According to r²SCAN molecular dynamics, the recoil ejection of MoCl from the surface of monolayer of MoS2, then modified (S replaced by Cl: 8.6 per nm²) (kick along the outward normal to the group MoCl as a whole with ligands that it shared with its neighbours, which has 3 Mo-S, 2 Mo-Cl and 2 Cl-Mo bonds to the surface and whose Mo lies 1.97 Å below the highest atom, 1.40 nm² cell at 0 K, one trajectory after a recoil of 12.84 eV, the departing fragment being the kicked atoms with any ligands that hung on them, less any that have broken away) has a rise of the departing fragment at 13.7 fs of 0.56 Å, a rise of the departing fragment at 27.91 fs of 1.03 Å, a rise of the departing fragment at 47.71 fs of 1.53 Å, a rise of the departing fragment at 68.32 fs of 2.02 Å, a rise of the departing fragment at 92.84 fs of 2.56 Å and a rise of the departing fragment at 117.77 fs of 3.04 Å.
At the r²SCAN molecular dynamics level, the recoil ejection of HfBr2 from the surface of amorphous HfO2 (6.7 OH per nm²) after substitution of Br for OH at 6.7 per nm² (kick along the outward normal to the group HfBr2 as a whole, which has 2 Hf-O and 1 Hf-Br bonds to the surface and whose Hf lies 2.07 Å below the highest atom, 1.19 nm² cell at 0 K, one trajectory after a recoil of 11.31 eV, the departing fragment being the kicked atoms with any ligands that hung on them, less any that have broken away) (remark: may be off, as the trajectory didn't conserve energy well; a learned potential made the glass) shows a rise of the departing fragment at 191.23 fs of 3.52 Å, a rise of the departing fragment at 227.13 fs of 4.04 Å, a rise of the departing fragment at 262.97 fs of 4.52 Å, a rise of the departing fragment at 307.73 fs of 5.02 Å and a rise of the departing fragment at 363.93 fs of 5.51 Å.
According to r²SCAN molecular dynamics, the recoil ejection of Si(CH3) from the surface of amorphous SiO2 with 4.1 Si-CH3 per nm² (kick along the outward normal to the group Si(CH3) as a whole, which has 3 Si-O bonds to the surface and whose Si lies 2.25 Å below the highest atom, 1.45 nm² cell at 0 K, one trajectory after a recoil of 30.63 eV, the departing fragment being the kicked atoms with any ligands that hung on them, less any that have broken away) (remark: a learned potential made the glass) has a rise of the departing fragment at 42.14 fs of 3.51 Å.
At the r²SCAN molecular dynamics level, the recoil ejection of Ge from the surface of initially bare Ge(100), with buckled dimers (p(2×2)), then modified (added O: 1.6 per nm²) (kick along the outward normal to the Ge atom, which has 3 Ge-Ge and 2 Ge-O bonds to the surface and lies 0.82 Å below the highest atom, 1.28 nm² cell at 0 K, one trajectory after a recoil of 5.984 eV, the departing fragment being the kicked atoms with any ligands that hung on them, less any that have broken away) shows a rise of the departing fragment at 146.99 fs of 3.51 Å, a rise of the departing fragment at 197.99 fs of 4.01 Å and a rise of the departing fragment at 257.98 fs of 4.51 Å.